First-principles data

Formula; System; Method; Remark; Ionisation energy (from the bulk band edge, mean of both faces) [eV]
substrate-free ZrO2 film 8 cation layers thick, cut parallel to the (111) plane of the monoclinic P21/c crystal; bare; r²SCAN+rVV10; "the same calculation in HSE06 missed its lab check; the k-mesh can miss a band edge"; 7.24